Simulation summary

Ag2HgI4 (space group I-4) was studied in r²SCAN with spin-orbit coupling, where its split-off energy Δ0 at the VBM in r²SCAN equals 0.692 eV, its r²SCAN spin-splitting energy ΔE at the VBM equals 1 meV, its Rashba parameter at the VBM (r2SCAN) equals 0.08 eV Å, its r2SCAN spin splitting at the conduction band minimum equals 1 meV and its r2SCAN Rashba coefficient αR at the CBM equals 0.12 eV Å.